First-principles data

Task: estimate the hybrid DFT (HSE06) result for ordered MnSe₀.₂Te₀.₈ (#119) (magnetic moments reversed on every other (110) plane).
Answer: net magnetic moment μ 0.00 μB/atom